formula & system & theory & remark & result \\
\hline
α-cristobalite SiO2(101) surface with 4.9 single silanol groups per nm² & C atom (in C9H17N2O3Ti; bonded to H and 2 C; C-C 1.34 to 1.47 Å) of the adsorbed product of the step O-Ti(C5H5)(NMe2)2* + O3 → O-Ti(NMe2)2(C5H5O3)* (earlier: TiCp(NMe2)3 binds at O-H and loses NMe2 as HNMe2), surface coverage 0.61 nm⁻² & HSE06 ΔSCF on r²SCAN+rVV10 geometries & not checked against measurements; the product may have lower forms & core-level C 1s binding-energy shift (relative to C bonded to H, 2 C and Ti in gaseous TiCp(NMe2)3) 0.68 eV \\
hydroxylated α-Al2O3(0001), with 15.3 bridging OH per nm² & C atom (in C4H10AlO4; bonded to 3 H and C; one of 2 alike) of the adsorbed product of the step O-AlMe(OiPr)* + O3 → O-Al(OiPr)(OOOMe)* (earlier: AlMe2(OiPr) monomer binds at O-H and loses Me as CH4), coverage 0.73 per nm² & HSE06 ΔSCF on r²SCAN+rVV10 geometries & not checked against measurements; the product may have lower forms & C 1s core-level shift with respect to C bound to 3 H and one C in gas-phase dimethylaluminum isopropoxide (DMAI) -1.31 eV \\
SiO2 on the polar faces of 4H-SiC & C atom (bonded to 1 H at 1.09 Å and 3 Si at 1.99 to 2.01 Å; 3.7 Å from the defect's centre; 0.5 Å into the amorphous SiO2 from the interface at the Si face (0001) of 4H-SiC) at an O vacancy (charge 0; 2.7 Å into the amorphous SiO2 from the interface at the Si face (0001) of 4H-SiC) in a stack & PBEsol ΔSCF on HSE06 geometries & atoms' shifts narrowly missed their lab check; one small model of the interface; includes this model's interface dipole & C 1s binding energy minus its average over interior sites of the 4H-SiC without the defect 0.36 eV; ΔE_init(C 1s) relative to the mean binding energy inside defect-free 4H-SiC 0.56 eV; C 1s CLS, final-state part (ref. mean line inside defect-free 4H-SiC) -0.20 eV \\
Ru(0001)-(2×2) with 0.25 ML of O in hcp sites & C atom (in C8H20N2Si; bonded to 3 C and N; C-C 1.52 to 1.53 Å, C-N 1.52 Å) of reacted SiH2(NHtBu)2 (split into C8H20N2Si (on O and Ru) and 2 × H (on Ru)), surface coverage 0.57 nm⁻² & r²SCAN ΔSCF on r²SCAN+rVV10 geometries & not checked against measurements; other products may be lower & core-level C 1s binding-energy shift (relative to C bonded to N and 3 C in gaseous SiH2(NHtBu)2, after adding the adsorbate-free surface's work function) -0.29 eV; initial-state part of the C 1s shift (relative to C bonded to N and 3 C in gaseous SiH2(NHtBu)2, after adding the adsorbate-free surface's work function) 1.66 eV; final-state (screening) part of the C 1s shift (relative to C bonded to N and 3 C in gaseous SiH2(NHtBu)2, after adding the adsorbate-free surface's work function) -1.95 eV \\
surface-hydroxylated m-HfO2(-111) (2.3 OH_t and 2.3 OH_br per nm²) & C atom (in C6H17HfN2O; bonded to 3 H and N; one of 2 alike) of the adsorbed product of the step O-Hf(NEtMe)3* + H2O → O-Hf(NEtMe)2(OH)* + HNEtMe (earlier: Hf(NEtMe)4 binds at O-H and loses NEtMe as HNEtMe), surface coverage 0.76 nm⁻² & PBEsol ΔSCF on r²SCAN+rVV10 geometries & not checked against measurements; the product may have lower forms & carbon 1s core-electron binding-energy shift relative to C bonded to 3 H and N in gaseous Hf(NEtMe)4, averaged over 4 such atoms -0.05 eV \\
bare β-Si3N4(10-10) & C atom (bonded to 2 H, C and Zn; C-C 1.53 Å, C-Zn 1.99 Å) of intact adsorbed ZnEt2, coverage 0.76 per nm² & PBEsol ΔSCF on r²SCAN+rVV10 geometries & not checked against measurements; at best metastable, as a reacted form is lower & ΔEB(C 1s) vs. C bonded to 2 H, C and Zn in the free ZnEt2 molecule -1.60 eV \\
Si(100)-(2×1), with one Cl on each dimer atom & C atom (bonded to H, C and N; one of 2 alike) of intact adsorbed imidazole, coverage 0.85 per nm² & PBEsol ΔSCF on r²SCAN+rVV10 geometries & not checked against measurements; a bond of the surface opens; less sure, as electrons probably drifted into a level that the hole pulls down & core-level C 1s binding-energy shift (relative to C bonded to H, C and N in gaseous imidazole, a mean over 2 such atoms) 0.58 eV \\
Si0.5Ge0.5(100) with Si–OH and Ge–H on every dimer, alternating sides along the dimer row & C atom (in C6H18N3Ti; bonded to 3 H and N; one of 6 alike) of the adsorbed product of the step O-H* + Ti(NMe2)4 → O-Ti(NMe2)3* + HNMe2, surface coverage 0.82 nm⁻² & r²SCAN ΔSCF on r²SCAN+rVV10 geometries & not checked against measurements; one random arrangement of the alloy; the product may have lower forms & C 1s BE shift, ref. C bonded to 3 H and N in gaseous Ti(NMe2)4, averaged over 8 such atoms -0.72 eV; initial-state part of the C 1s shift (relative to C bonded to 3 H and N in gaseous Ti(NMe2)4, a mean over 8 such atoms) 0.34 eV; final-state (screening) part of the C 1s shift (relative to C bonded to 3 H and N in gaseous Ti(NMe2)4, a mean over 8 such atoms) -1.06 eV \\
bare, unpassivated (100) TiN & C atom (in C3H8N; bonded to 3 H and N) of the adsorbed product of the step Hf(NEtMe)4 → Hf(NEtMe)3* + NEtMe*, surface coverage 0.86 nm⁻² & RPBE ΔSCF on r²SCAN+rVV10 geometries & not checked against measurements; the product may have lower forms; the hole is probably overscreened in this small cell & core-level C 1s binding-energy shift (relative to C bonded to 3 H and N in gaseous Hf(NEtMe)4, a mean over 4 such atoms, after adding the adsorbate-free surface's work function) -1.91 eV \\
hydroxylated wurtzite ZnO(10-10), with 3.0 terminal OH, 3.0 bridging OH and 3.0 H2O per nm² & C atom (in C9H24HfN3; bonded to 3 H and C; one of 3 alike) of the adsorbed product of the step O-H* + Hf(NEtMe)4 → O-Hf(NEtMe)3* + HNEtMe, coverage 0.75 per nm² & r²SCAN ΔSCF on r²SCAN+rVV10 geometries & not checked against measurements; the product may have lower forms & C 1s BE shift referenced to C attached to 3 H and one C in TEMAHf vapor -1.02 eV; initial-state contribution to the C 1s core-level shift relative to C bonded to 3 H and C in gaseous Hf(NEtMe)4 -0.04 eV; ΔEFS for C 1s relative to C bonded to 3 H and C in gaseous Hf(NEtMe)4 -0.98 eV \\
bare (001) surface of C54-TiSi2 & C atom (bonded to H, 2 C and Zr; one of 5 alike) of intact adsorbed ZrCp(NMe2)3, surface coverage 0.64 nm⁻² & r²SCAN ΔSCF on r²SCAN+rVV10 geometries & not checked against measurements; the thin slab distorts; the surface is metastable, as it has a lower form; at best metastable, as a reacted form is lower; a charge-transfer final state, so the main line may lie higher & core-level C 1s binding-energy shift (relative to C bonded to H, 2 C and Zr in gaseous ZrCp(NMe2)3, after adding the adsorbate-free surface's work function) -0.79 eV; final-state (screening) part of the C 1s shift (relative to C bonded to H, 2 C and Zr in gaseous ZrCp(NMe2)3, after adding the adsorbate-free surface's work function) -1.70 eV \\
pristine copper (111) substrate & C atom (in C4FeO4; bonded to O and Fe; one of 2 alike) of reacted Fe(CO)5 (split into C4FeO4 (on Cu) and CO (on Cu)), surface coverage 1.14 nm⁻² & r²SCAN ΔSCF on r²SCAN+rVV10 geometries & not checked against measurements; other products may be lower & core-level C 1s binding-energy shift (relative to C bonded to O and Fe in gaseous Fe(CO)5, a mean over 5 such atoms, after adding the adsorbate-free surface's work function) -3.08 eV; initial-state part of the C 1s shift (relative to C bonded to O and Fe in gaseous Fe(CO)5, a mean over 5 such atoms, after adding the adsorbate-free surface's work function) -0.51 eV; final-state (screening) part of the C 1s shift (relative to C bonded to O and Fe in gaseous Fe(CO)5, a mean over 5 such atoms, after adding the adsorbate-free surface's work function) -2.57 eV \\
hydroxylated m-ZrO2(-111) slab with 4.5 bridge-bonded OH per nm² of surface & C atom (in C5H5Zr; bonded to H, 2 C and Zr; one of 5 alike) of the adsorbed product of the step O-H* + (O)2Zr(C5H5)(NMe2)* → (O)3Zr(C5H5)* + HNMe2 (earlier: ZrCp(NMe2)3 binds at O-H and loses NMe2 as HNMe2, then the grafted group loses NMe2 as HNMe2 to another O-H), surface coverage 0.75 nm⁻² & r²SCAN ΔSCF on r²SCAN+rVV10 geometries & not checked against measurements; the product may have lower forms & core-level shift of C 1s relative to C bonded to H, 2 C and Zr in gaseous ZrCp(NMe2)3 -0.30 eV; initial-state part of the C 1s shift (relative to C bonded to H, 2 C and Zr in gaseous ZrCp(NMe2)3) 0.45 eV; final-state (screening) part of the C 1s shift (relative to C bonded to H, 2 C and Zr in gaseous ZrCp(NMe2)3) -0.75 eV \\
Mo(110) slab with a p(2×1) array of O adatoms in threefold-coordinated hollows (½ monolayer) & C atom (bonded to O and Ru) of intact adsorbed tricarbonyl(1,3-cyclohexadiene)ruthenium, surface coverage 0.89 nm⁻² & r²SCAN ΔSCF on r²SCAN+rVV10 geometries & not checked against measurements; a bond of the surface opens & core-level C 1s binding-energy shift (relative to C bonded to O and Ru in gaseous Ru(chd)(CO)3, after adding the adsorbate-free surface's work function) -1.70 eV; initial-state part of the C 1s shift (relative to C bonded to O and Ru in gaseous Ru(chd)(CO)3, after adding the adsorbate-free surface's work function) 0.82 eV \\